Simulation summary

Crystal; Symmetry; Method; Remark; Calculated bandgap with any SOC correction, minus the depth of the hole polaron level [eV]
β-V2O5; P21/m; derived from HSE06, and from the study of self-trapping (r2SCAN+rVV10, with the carrier's self-interaction removed), with any spin-orbit correction; -; 1.93
cesium lithium titanium oxide Cs2Li2TiO4; No. 2; derived from HSE06, and from the study of self-trapping (r2SCAN, with the carrier's self-interaction removed), with any spin-orbit correction; -; 4.06
lithium scandium oxide Li3ScO3; No. 148; derived from HSE06, and from the study of self-trapping (r2SCAN, with the carrier's self-interaction removed), with any spin-orbit correction; -; 4.81
chalcopyrite silver aluminum disulfide; -; derived from HSE06, and from the study of self-trapping (r2SCAN, with the carrier's self-interaction removed), with any spin-orbit correction; -; 2.83
magnesium sulphide; No. 216; derived from HSE06, and from the study of self-trapping (r2SCAN+rVV10, with the carrier's self-interaction removed), with any spin-orbit correction; -; 3.77
ErPO4; I41/amd; derived from HSE06, and from the study of self-trapping (r2SCAN, with the carrier's self-interaction removed), with any spin-orbit correction; 4f levels left out; 6.44
monoclinic aluminium niobate; No. 12; derived from HSE06, and from the study of self-trapping (r2SCAN, with the carrier's self-interaction removed), with any spin-orbit correction; -; 3.35
orthorhombic calcium bismuth tantalate; -; derived from HSE06, and from the study of self-trapping (r2SCAN, with the carrier's self-interaction removed), with any spin-orbit correction; -; 2.71
KNbB2O6; No. 31; derived from HSE06+D3, and from the study of self-trapping (r2SCAN, with the carrier's self-interaction removed), with any spin-orbit correction; -; 2.37
scandium orthoaluminate perovskite; No. 62; derived from HSE06, and from the study of self-trapping (r2SCAN, with the carrier's self-interaction removed), with any spin-orbit correction; -; 4.80
LiH9C5O2; P21/c; derived from HSE06, and from the study of self-trapping (r2SCAN+rVV10, with the carrier's self-interaction removed), with any spin-orbit correction; -; 4.93
Bi2(SeO3)2(SeO4); C2/c; derived from HSE06, and from the study of self-trapping (r2SCAN+rVV10, with the carrier's self-interaction removed), with any spin-orbit correction; -; 2.76
AgZn2BO4; No. 121; derived from HSE06, and from the study of self-trapping (r2SCAN+rVV10, with the carrier's self-interaction removed), with any spin-orbit correction; -; 0.96
Mg2CdS3; Cmc21; derived from HSE06, and from the study of self-trapping (r2SCAN+rVV10, with the carrier's self-interaction removed), with any spin-orbit correction; -; 2.42
cesium zinc bromide Cs3ZnBr5; No. 140; derived from HSE06, and from the study of self-trapping (r2SCAN+rVV10, with the carrier's self-interaction removed), with any spin-orbit correction; -; 2.97
BaSrLuBiO6; No. 4; derived from HSE06, and from the study of self-trapping (r2SCAN, with the carrier's self-interaction removed), with any spin-orbit correction; -; 2.14
inverse spinel dizinc stannate; No. 91; derived from HSE06, and from the study of self-trapping (r2SCAN, with the carrier's self-interaction removed), with any spin-orbit correction; -; 2.17
cesium tin oxide Cs2Sn2O3; No. 62; derived from HSE06, and from the study of self-trapping (r2SCAN, with the carrier's self-interaction removed), with any spin-orbit correction; -; 2.24
cubic strontium titanium oxide; -; derived from HSE06, and from the study of self-trapping (r2SCAN, with the carrier's self-interaction removed), with any spin-orbit correction; -; 2.42
Cd(C4H3O2N2)Cl·H2O; No. 14; derived from HSE06, and from the study of self-trapping (r2SCAN+rVV10, with the carrier's self-interaction removed), with any spin-orbit correction; -; 3.86
barium zinc oxide BaZn2O3; No. 36; derived from HSE06, and from the study of self-trapping (r2SCAN, with the carrier's self-interaction removed), with any spin-orbit correction; -; 2.81
α-aluminium oxide; -; derived from HSE06, and from the study of self-trapping (r2SCAN, with the carrier's self-interaction removed), with any spin-orbit correction; -; 5.73
Ga2TeS2; I41md; derived from HSE06, and from the study of self-trapping (r2SCAN, with the carrier's self-interaction removed), with any spin-orbit correction; -; 2.61
zinc oxysulphate; No. 11; derived from HSE06, and from the study of self-trapping (r2SCAN, with the carrier's self-interaction removed), with any spin-orbit correction; -; 3.56